Calculated properties

At the N12 level, a (11-20)-oriented Co3Ni3Pd2 surface (R3m, #160) (6.4 Å thick layer) (remark: doubtful: it includes the strain energy of another functional's geometry) shows a surface energy γ of 2.06 J/m^2.